Q: What does transition-state theory on optB88-vdW//r²SCAN+rVV10 give for the reaction IiPr → C9H15N2* + H* (by C-H scission; IiPr = 1,3-diisopropylimidazol-2-ylidene) on clean Mo(110) (cell footprint 1.12 nm², gas pressure set to 10 Pa) (remark: r2SCAN+rVV10 missed its lab check on sticking probabilities; assumes that the H is carried off)?
A: The log10 of the net rate per site in s⁻¹ at 150 °C, for this reaction in the absence of competing ones is 4.1, the log10 of the net rate per site in s⁻¹ at 250 °C, for this reaction in the absence of competing ones is 4.3, the log10 of the net rate per site in s⁻¹ at 350 °C, for this reaction in the absence of competing ones is 4.2 and the log10 of the net rate per site in s⁻¹ at 450 °C, for this reaction in the absence of competing ones is 4.2.

Q: What does r²SCAN with semicore states give for an O atom (bonded to 2 In, 1 Ga and 1 Zn at 1.93 to 2.23 Å) in a-InGaZnO (In:Ga:Zn = 2:1:1) (quenched sample no. 3, free of defects) (remark: such values missed their lab check; a learned potential made the glass; the sign means little, as η is near 1)?
A: The ¹⁷O NMR quadrupolar coupling parameter C_Q is -3.66 MHz.

Q: What does r²SCAN+rVV10//rev-vdW-DF2 give for the reaction CH3C(CH3)NH* → CH3C(CH3)N* + H* on W(110) (remark: not checked against measurements)?
A: The energy of reaction with all species adsorbed separately is -1.19 eV.

Task: estimate the HSE06 result for a fluorine–carbon defect pair (F_{C}–C_{Si}) in 4H-SiC (ground-state structure at each charge state q) (remark: not checked against measurements).
Answer: transition level ε(+2/+1) measured from the VBM 1.71 eV, rate of change with pressure of ET − EV for the (+2/+1) level 6 meV/GPa and d[EC − ε(+2/+1)]/dP -4 meV/GPa